CH3C(CH2)OH adsorbed on Cu(111) was studied in RPBE//rev-vdW-DF2 (remark: the same calculation in rev-vdW-DF2 missed its lab check), where its binding energy to the surface (negative if bound) equals 0.22 eV and its E$_{f}$ [CH$_{4}$(g)/H$_{2}$O(g)/H$_{2}$(g) reference] equals 3.93 eV. Within r2SCAN on r2SCAN+rVV10 geometries, the adsorbed product of the step O-ZrCl3* + NH3 → O-ZrCl2(NH2)* + HCl (earlier: ZrCl4 binds at O-H and loses Cl as HCl) on hydroxylated α-cristobalite SiO$_{2}$(101) (single silanols, 4.9 OH/nm²) (adsorbed at an areal density of 0.61/nm²) (remark: the product may have lower forms) is found to have an adsorption-induced vacuum level shift ΔE$_{vac}$ (relative to the surface without adsorbate) of 0.16 eV.